Calculated properties

- adsorbed RuCl(CO) on Ru(0001): rev-vdW-DF2 shortest adsorbate-surface Ru-Ru bond length 2.40 Å, nearest-neighbour C_ads–Ru_surf distance 2.03 Å, nearest-neighbour Cl_ads–Ru_surf distance 2.48 Å, Ru–C bond length in the adsorbate 2.01 Å, C–O bond length in the adsorbate 1.19 Å, Ru–Cl bond length in the adsorbate 2.37 Å